Formula	System	Functional	Remark	O 1s binding energy shift in the initial-state approximation, relative to the O mean in the pristine film [eV]	Initial-state O 1s core-level shift (CLS) from the same atom's binding energy in the pristine structure [eV]
melt-quenched amorphous InGaZnO4 (quench rate 3 K/ps)	O atom (bonded to 1 In, 1 Ga and 1 Zn; 3.13 Å from the defect) at an O vacancy (charge +2; the missing O was bonded to 1 In and 2 Ga; nearest metals Ga at 2.2 Å, In at 2.5 Å, Ga at 2.7 Å, Ga at 3.2 Å and In at 3.7 Å)	DFT (r2SCAN)	not checked against measurements; a learned potential made the glass; includes a lasting rearrangement of the glass; without the cell's charged background, about 0.2 eV higher per unit of positive charge; with the core hole its sign may differ	0.18	0.42